Computed values

the reaction SiCl2I* → SiCl2* + I* on Co/Si-terminated CoSi2(110) by rev-vdW-DF2 → length of the breaking Si-I bond in the transition state 3.42 Å, magnitude of the imaginary vibrational wavenumber at the saddle point, slab kept rigid 7 cm⁻¹, q_Bader(ads) at the TS -0.11 e, zero-point energy correction to the forward activation energy -0.01 eV